Simulation summary

Q: What does HSE06@PBE give for the (11-20) face of NaNCO [R3m] (film 5.2 angstroms in thickness)?
A: The ionization potential (IP) is 6.92 eV.

Task: estimate the HSE06@PBE result for a two-dimensional crystal of Mo2S3Se [Cm] (2 layers thick) (remark: doubtful).
Answer: ionization potential (IP) 5.88 eV

Q: What does LDA give for the (001) face of α-cristobalite silicon dioxide (film 10.3 angstroms in thickness)?
A: The ionization potential (IP) is 8.17 eV.
Experimentally, SiO2 (amorphous) has an ionisation energy of 9.4 eV.

Q: What does PBE+D4 give for the (110) surface of Si2N2O [Cmc21] (4.7 Å film)?
A: The ionization potential (IP) is 6.77 eV.